DFT results

[r2SCANh] InAlAsSb (P3m1), neutral indium on the arsenic site, 36-atom cell: maximum site-projected spin moment = 0.267 μB
[hybrid DFT (HSE06)] UCrC2 (uranium chromium carbide) (Pnma), boron replacing carbon (6-fold site), 1 in 16: average DOS within approximately ±0.4 eV of the Fermi level = 0.489 states/eV per atom
[HLE17] RbAuS2 (rubidium gold sulfide) (P4/mbm): average electron effective mass = 0.89 m_e
[hybrid DFT (HSE06)] Mo2IrNiGe2 (molybdenum iridium nickel germanide) (P-4m2), (001) surface, 12.6 Å film (remark: doubtful: it includes the strain energy of another functional's geometry): surface formation energy = 1.41 J m-2
[TASK] Ga2AlP3 (gallium aluminum phosphide) (Cc), (010) surface, 11.6 Å film: CBM depth below vacuum = 3.76 eV
[PET-OMat-S+D3(BJ) (machine-learned potential)] HfZrS2Se2 (P21/m): heat of formation = -1.51 eV atom⁻¹
[PBEsol+U] InZnVF6 (P312), (11-20) surface, 5.3 Å film (remark: doubtful: it includes the strain energy of another functional's geometry): surface formation energy = 0.31 J m-2
[PET-MAD-S 1.6 (machine-learned potential)] Pd5Au2Cu intermetallic (I4/mmm): C44 = 65.66 GPa, ν_VRH = 0.370
[hybrid DFT (HSE06)] Sr3As2 (strontium arsenide) (P-3m1), (0001) surface, 6.7 Å film: ionization potential = 3.23 eV
[hybrid DFT (HSE06)] Sc3Al3SiN5 (Cm), far pair: calculated E_LUMO − E_HOMO = 0.000 eV
[optB88-vdW] NbNiSn intermetallic (P63/mmc), antimony replacing tin, 1 in 12 (remark: doubtful: it includes the strain energy of another functional's geometry): substitution energy = 0.13 eV
[HSEsol] TiAu2Zn2 intermetallic (Cmcm), (110) surface, 8.2 Å film (remark: doubtful: it includes the strain energy of another functional's geometry): surface formation energy = 1.63 J m-2
[SevenNet-0 (machine-learned potential)] NbIr intermetallic (P4/mmm), silver replacing niobium, 1 in 16: substitution energy = 1.05 eV
[DFT-LDA] MgAu2Ga (P63/mmc): average DOS within approximately ±0.2 eV of the Fermi level = 0.215 states/eV per atom
[DFT (r2SCAN)] RhCo3 intermetallic (P63/mmc), neutral rhodium on the cobalt site, 24-atom cell: mean radial displacement of the defect's first coordination shell (positive outward) = 0.032 angstrom, maximum host-atom displacement = 0.063 angstrom
[r2SCAN+rVV10] CaMnF6 (C2/m), (010) surface, 5.7 Å film: surface formation energy = 0.66 J m-2
[DFT (r2SCAN)] SrMg6Ge2 (strontium magnesium germanide) (P4/mmm), zinc replacing germanium, 1 in 8: unit-cell edge length a = 4.467 angstrom, c-axis lattice parameter = 10.41 angstrom, mean dopant–neighbour distance over the 5 closest atoms = 2.716 angstrom, relative change in volume per atom = 0.045 %
[DFT (PBEsol)] chalcopyrite AgAlS2 (I-42d), Er substituting for Ag, 1 in 8: unit-cell edge length a = 5.708 angstrom, c-axis lattice parameter = 10.41 angstrom, mean dopant–neighbour distance over the 4 closest atoms = 2.665 angstrom, relative change in volume per atom = 2.480 %
[PET-MAD-S 1.6 (machine-learned potential)] HfZr2W3N6 (hafnium zirconium tungsten nitride) (P3): transverse wave speed c_T in a polycrystalline solid = 3.615 km/s, Debye characteristic temperature from elastic data = 528.0 K
[hybrid DFT (HSE06)] Nb3Zn intermetallic (Pm-3n), neutral zinc on the niobium site, 32-atom cell, Nb-rich (remark: doubtful: it includes the strain energy of another functional's geometry): formation energy E_f = -0.13 eV
[optPBE-vdW] TiO2-II, cobalt replacing titanium, 12.5% Co: net spin magnetic moment per cell = 0.998 μB, maximum site-projected spin moment = 0.612 μB
[hybrid DFT (HSE06)] Pt4Si (platinum silicide) (P4/nmm), (100) surface, 5.9 Å film (remark: doubtful): average DOS within approximately ±0.2 eV of the Fermi level = 0.569 states/eV per atom
[DFT (PBEsol)] HgTlCl, (100) film, about 9 Å thick (on the ordered crystal's own axes), with I for the outermost Cl: CBM depth below vacuum = 4.11 eV
[hybrid DFT (HSE06)] MgZn3S4 (magnesium zinc sulfide) (Cm), (010) surface, 9.6 Å film: mean nearest-neighbor separation = 2.315 angstrom, z_max − z_min of the slab's atomic positions = 8.113 angstrom, minimum atomic pair distance r_min = 2.248 angstrom
[hybrid DFT (HSE06)] Ca3N2 (P-3m1), (11-20) surface, 5.8 Å film: calculated E_gap = 1.26 eV; vs lab value: bulk Ca3N2 (α, anti-bixbyite, Ia-3): band gap 1.55 eV
[PBEsol+D3] CuI2Br(110) (P21/m), 11.2 Å film (remark: doubtful: a missing or small moment may come from starting with too little spin, or none): work function = 6.08 eV
[DFT (PBEsol)] Pt2GeSi2 (P-1), neutral silicon vacancy (5-fold site), 30-atom cell: average DOS within approximately ±0.4 eV of the Fermi level = 0.329 states/eV per atom
[MACE-MPA-0 (machine-learned potential)] W7Cr6 intermetallic (R-3m), (10-11) surface, 12.4 Å film: surface formation energy = 2.96 J m-2
[DFT (PBEsol)] La2AlSi (lanthanum aluminum silicide), film with its surfaces parallel to the (110) planes, about 10 Å thick (on the ordered crystal's own axes): unit-cell edge length a = 7.393 angstrom, b = 8.879 angstrom, mean nearest-neighbor separation = 2.759 angstrom, height difference Δz between the highest and lowest atoms = 9.361 angstrom
[DFT (PBEsol)] Ti3Ir2NiGa3 intermetallic (P-62m), (10-10) surface, 6.1 Å film: surface formation energy = 2.57 J m-2
[TM] Zr3TiTe8 (zirconium titanium telluride) (R-3m), ultrathin sheet, 3 layers: work function = 4.95 eV
[hybrid DFT (HSE06)] In5Ga3N8 (Pm), C substituting for N (site 7 of 8), 1 in 16: calculated widest band gap in the vicinity of the Fermi level = 0.695 eV, calculated E_LUMO − E_HOMO = 0.000 eV